Computed values

compound  symmetry  case  functional  remark  result
4H-SiC  P63mc  B on C's site next to B on C's site, in its lowest form at each charge  HSE06 hybrid DFT  not checked against measurements  P$_{min}$ (q = 0), lowest principal value of the elastic dipole tensor P$_{ij}$ (P > 0 for expansion) -6.9 eV; P$_{2}$ (q = 0), elastic dipole tensor eigenvalue with P$_{1}$ ≤ P$_{2}$ ≤ P$_{3}$ (positive for expansion) 21.3 eV; highest principal component of the elastic dipole tensor, P$_{max}$ (charge state 0, positive for expansion of the host) 22.5 eV
gas-phase reaction SnCl3(O2CH) → SnHCl3 + CO2  -  -  transition-state theory on CCSD(T)//PBE0-D3(BJ)  not checked against measurements  log10 of the first-order rate coefficient at the high-pressure limit, in s⁻¹, at 200 °C -6.8; log10 of the first-order rate coefficient at the high-pressure limit, in s⁻¹, at 300 °C -3.3; log10 of the first-order rate coefficient at the high-pressure limit, in s⁻¹, at 400 °C -0.8
hydrogen-passivated Si(100)-2×1 surface with a single H on every dimer atom  -  C atom (in C3H7O; bonded to H, O and 2 C) of reacted acetone (turned into C3H7O (with H from the slab, on Si)), adsorbed at an areal density of 0.85/nm²  r²SCAN ΔSCF on r²SCAN+rVV10 geometries  not checked against measurements; other products may be lower  core-level C 1s binding-energy shift (relative to C bonded to O and 2 C in gaseous acetone) -2.75 eV; initial-state part of the C 1s shift (relative to C bonded to O and 2 C in gaseous acetone) -0.58 eV; final-state (screening) part of the C 1s shift (relative to C bonded to O and 2 C in gaseous acetone) -2.17 eV
non-crystalline In–Ga–Zn oxide with [In]:[Ga]:[Zn] = 4:1:1  -  O atom (of those within 4 Å) whose 1s level changes most at interstitial H (charge -1)  HSE06 ΔSCF on r²SCAN geometries  not checked against measurements; a learned potential made the glass; some sites aren't minima in HSE06; some sites include a lasting rearrangement of the glass; most sites probably have a lower form  1σ spread of the O 1s core-level binding-energy shift over 16 sites 0.41 eV
dehydrated a-SiO$_{2}$ surface carrying free OH groups (1.4 per nm²) alongside strained, exposed Si atoms  -  O atom (in C3H7O; bonded to C, and to Si of the surface; accepting an H bond from O) of reacted iPrOH (split into C3H7O (on Si) and H (on O)), adsorbed at an areal density of 0.69/nm²  PBEsol ΔSCF on r²SCAN+rVV10 geometries  its lab check passed, but had no case like this; one small patch, and a learned potential made the glass; the surface is metastable, as it has a lower form; other products may be lower  binding energy E$_{b}$ of the oxygen 1s level with respect to the vacuum level of the surface without adsorbates (calibrated to one measured line) 538.32 eV; ΔE$_{B}$(O 1s) relative to the substrate line 0.14 eV
parallel bilayer of H-MoTe2 in AbA AbA stacking  -  8 GPa out-of-plane compression, bottom-to-top site notation, anions capitalized  r²SCAN+rVV10  not checked against measurements  energy (enthalpy) difference with respect to the AbA BcB configuration 443.18 meV per unit cell; interlayer spacing d (between the facing atomic planes) 3.588 Å
clean W(110)  -  reaction MoCl5 → MoCl4* + Cl* at a full inhibitor layer of tris(dimethylamino)(methyl)silane (bound by SiMe(NMe2)3 → SiC5H15N2* + C2H6N*; 1.3 per nm²), 1.48 nm² supercell  r²SCAN+rVV10  the inhibitors move aside, over an unknown barrier  reacting Mo–Cl bond distance at the saddle point 3.00 Å; reacting Mo–W bond distance at the saddle point 2.62 Å; reacting Cl–W bond distance at the saddle point 2.55 Å
the reaction CH2CHCH* + O* → CHCHCH* + OH* on Co(0001)  -  -  r²SCAN+rVV10//rev-vdW-DF2  not checked against measurements  reaction energy E$_{rxn}$, non-interacting separate adsorbates 0.17 eV
cubic titanium nitride(2 2 3)  Fm-3m  unreconstructed stepped surface with N-terminated (111) terraces, edge termination favoured by PBEsol at midpoint chemical potentials, minimum coordination number 3 (on N), N-deficient by 0.33 atoms per period vs. bulk and terraces  r²SCAN+rVV10 on rescaled PBEsol geometries  not checked against measurements; a single point with large forces left, so relaxing it would change the energy  γ$_{surf}$ (chemical potentials midway between the pure elements' limits) 3.17 J/m²
monoclinic (P21/c) HfO2  -  clamped to the polar phase's (111) plane at -3% biaxial strain, in its own lowest orientation  DFT-LDA  not checked against measurements; the monoclinic phase is strongly distorted  ΔE vs. polar Pca21 film -6.4 meV per formula unit
the gas-phase reaction MoOF4 + SiH3NHSiH3 → Mo(N(SiH3)2)(OH)F4  -  second reactant: a molecular model of an imide bridge; surface modeled: silicon nitride  ωB97X-D3(BJ)  -  H–N distance in the product (broken bond) 3.64 Å; Mayer bond order (MBO) of the cleaved H–N bond in the product 0.00; new Mo–N bond length in the product 1.88 Å; Mayer's bond order for the new molybdenum-nitrogen bond in the reaction product 1.22; new H–O bond length in the product 0.97 Å; Mayer's bond order for the new hydrogen-oxygen bond in the reaction product 0.92
SiF4 adsorbed on Si-terminated IrSi(011) (axes b < a < c)  -  -  rev-vdW-DF2  this method missed its lab check on binding energies  harmonic Gibbs free energy of adsorption at 10 Pa and 200 °C 0.83 eV; harmonic Gibbs free energy of adsorption at 10 Pa and 300 °C 1.04 eV; harmonic Gibbs free energy of adsorption at 10 Pa and 400 °C 1.25 eV
cubic ruthenium aluminide  Pm-3m  free-standing (111) nanofilm (thickness 1.12 nm), atomic layers: 13, termination: Al on both faces  r2SCAN meta-GGA  -  relaxed interlayer distance between layers 1 and 2 from the top 0.671 Å; relaxed interlayer distance between layers 2 and 3 from the top 0.919 Å; relaxed interlayer distance between layers 3 and 4 from the top 0.861 Å
Al_i in amorphous Nb$_{2}$O$_{5}$  -  charge q = +3, average of all cells  DD-PBE0 on r²SCAN geometries  not checked against measurements; a learned potential made the glass  migration barrier over 10 Å from the lowest-energy site 2.06 eV
gaseous Ni(MeCp)(allyl)⁺  -  doublet, rearranged, cation of: (allyl)(methylcyclopentadienyl)nickel  ωB97X-D3(BJ)  -  zero-point vibrational energy 5.073 eV
the gas-phase dissociative electron attachment e⁻ + AlCl2(NEtMe) → AlCl2 + NEtMe⁻  -  -  B2GP-PLYP-D3(BJ)//ωB97X-D3(BJ)  not checked against measurements  minimum energy thermochemically required for the reaction at 0 K 3.41 eV
amorphous Al2O3 with 7.2 OH per nm²  -  reaction O-H* + MoO2Cl2 → O-MoO2Cl* + HCl at a full inhibitor layer of (dimethylamino)trimethylsilane (bound by SiMe3(NMe2) + H* → SiC3H9* + C2H7N; 2.7 per nm²), less one molecule per cell,, 1.11 nm² cell  rev-vdW-DF2//r²SCAN+rVV10  not checked against measurements; one patch of a glass that a learned potential made; the slab has a lower form  transition-state energy relative to the separated reactants -0.57 eV; reaction barrier from the adsorbed state 0.68 eV; E(adsorbed products) − E(separated reactants) -0.96 eV; reaction energy between isolated reactants and isolated products -0.69 eV
OH-covered wurtzite CoO(0001) (5.7 bridging OH/nm²) as a model for the native oxide on Co  -  reaction C6H6N* + H2 → aniline + H* at a full inhibitor layer of aniline (bound by aniline + OH* → C6H6N* + H2O; 3.6 per nm²), 1.40 nm² supercell  r²SCAN+rVV10  this method missed its lab check on layers' densities and losses; includes a rearrangement of the surface; the reference surface relaxed to a lower form; the surface rearranged as it relaxed  reaction barrier from the adsorbed state 0.48 eV
amorphous Si$_{3}$N$_{4}$ with F and NH surface densities of 4.3 and 4.3 nm⁻², respectively  -  reaction N-H* + HfCl4 → N-HfCl3* + HCl, 1.16 nm² surface unit cell, gas-phase pressure of 10 Pa  transition-state theory on rev-vdW-DF2//r²SCAN+rVV10  this method missed its lab check on sticking probabilities; its edge-sharing tetrahedra may be unusually reactive; one patch of a glass that a learned potential made; the slab has a lower form; with estimated vibrations  Arrhenius activation energy E$_{a}$ with the adsorbed state as initial state, T = 250 °C 0.98 eV; common logarithm of the forward reaction rate coefficient (per second, from the adsorbed state) at 250 °C 3.6; log10(k$_{rev}$/s⁻¹) at 250 °C 10.4; log10 of the reactive sticking coefficient at 250 °C -6.6
HfO$_{2}$ (polar orthorhombic, No. 29) doped with Al on 3.12% of cation sites and F on 1.56% of anion sites  -  zero stress, one Hf$_{31}$AlO$_{63}$F SQS supercell, coherent switching path through the t-phase  DFT (PBEsol)  not checked against measurements; the tetragonal structure is distorted  polarization reversal barrier 71.9 meV per formula unit; energy of the polarization-reversed state with respect to the starting state, for a fixed dopant arrangement 8.2 meV per formula unit; spontaneous polarization P$_{s}$ (half the switched charge along c) 51.3 μC cm⁻²
gas-phase dissociation Se(vinyl)Cl → SeCl + C2H3  -  -  ωB97M-V//ωB97X-D3(BJ)  not checked against measurements  BDE(0 K) 3.00 eV
monoclinic IGZO  P2/m  nitrogen substituting for oxygen next to a zinc-on-gallium antisite (NO–ZnGa), ordered rows of Ga and Zn, defect charge +3, electron spin 1/2, site: O (neighbours 1 Ga + 3 In, avg. 2.15 Å), symmetry ≈ C1  r²SCAN on HSE06 geometries  -  integrated spin density summed over all Ga sites 0.00 electrons; integrated spin density summed over all In sites 0.02 electrons; integrated spin density summed over all N sites 0.61 electrons; integrated spin density summed over all O sites 0.35 electrons; integrated spin density summed over all Zn sites 0.02 electrons
clean Cu(111)  -  intact adsorbed imidazole, adsorbed at an areal density of 1.14/nm²  r²SCAN on r²SCAN+rVV10 geometries  -  surface work function in the presence of the adsorbate 2.75 eV
gas-phase dissociation Nb(NtBu)(NEt2) → Nb(NEt2) + NtBu  -  -  ωB97M-V//ωB97X-D3(BJ)  not checked against measurements; a ground state's spin is unsure  BDE(0 K) 5.06 eV
cubic rhodium  Fm-3m  manganese–vacancy pair (MnRh–VRh), in the lowest-energy configuration along its migration path  RPBE  -  on-site magnetic moment of the solute 3.3 Bohr magnetons; total magnetization change on defect formation 2.2 Bohr magnetons
LiNbO3-type lithium tantalate  -  silicon substituting for tantalum (SiTa), chemical potentials referenced to the elemental phases  r²SCAN with HSE06 band edges  not checked against measurements  energy of defect formation with the Fermi level at the gap centre 3.23 eV; preferred defect charge q with the electron chemical potential at mid-gap -1 e
AlMe2(OiPr) adsorbed on bare CoSi2(111), ending in a Si-Co-Si trilayer  -  non-dissociative adsorption, θ = 0.91 nm⁻²  r²SCAN+rVV10  at best metastable, as a reacted form is lower in r2SCAN+rVV10  net Bader charge of the adsorbate -0.12 e; Δφ upon adsorption -0.66 eV
wurtzite AlN with Ca on 12.5% of the cation sites and compensating vacancies on 4.17% of the N sites  -  stress-free, one quasi-random Al42Ca6N46 cell  DFT-LDA  -  basal-plane static dielectric constant at fixed strain 9.78; c-axis static dielectric constant, strain-clamped 11.84
amorphous In-Zn-O with In:Zn = 1:3  -  O atom (bonded to 1 In and 4 Zn; 3.11 Å from the defect) at an O vacancy holding one H (charge -1; as H on metal; the missing O was bonded to 1 In and 3 Zn; nearest metals Zn at 1.5 Å, Zn at 1.7 Å, Zn at 1.8 Å, Zn at 2.6 Å and Zn at 2.9 Å)  LAK on r²SCAN geometries  such values missed their lab check; a learned potential made the glass; metals trap two of the electrons, and in HSE06 such forms are almost never as stable as charge +1  ¹⁷O quadrupolar coupling constant C_Q 2.09 MHz
defect complex of an oxygen vacancy and an added nitrogen atom near the a-SiO$_{2}$/a-InGaZnO$_{4}$ heterointerface (model 2)  -  1.2 Å from interface 1 on the amorphous InGaZnO$_{4}$ side  HSE06 hybrid DFT  one site in one model; one charge is only metastable; the glass itself may hold the carrier; this method missed its lab check  defect level (0/-1) above E$_{V}$ of a-InGaZnO$_{4}$ 2.78 eV
gaseous W(OH)2⁻  -  quartet, anion of: dihydroxotungsten  ωB97X-D3(BJ)  -  zero-point vibrational energy 0.665 eV; lowest harmonic frequency 19 cm⁻¹; harmonic wavenumber of the highest-frequency mode 3812 cm⁻¹
N replacing O near the interface of an amorphous HfO$_{2}$ layer on amorphous In$_{3}$GaZn$_{2}$O$_{8}$  -  6.4 Å from interface 1 on the amorphous In$_{3}$GaZn$_{2}$O$_{8}$ side  TASK  one site in one model; the glass itself may hold the carrier; includes a wider rearrangement of the stack; the same calculation in HSE06 missed its lab check  defect level (+3/+2) above E$_{V}$ of a-In$_{3}$GaZn$_{2}$O$_{8}$ 0.58 eV; defect level (+2/0) above E$_{V}$ of a-In$_{3}$GaZn$_{2}$O$_{8}$ 0.74 eV; defect level (+2/-1) above E$_{V}$ of a-In$_{3}$GaZn$_{2}$O$_{8}$ 0.76 eV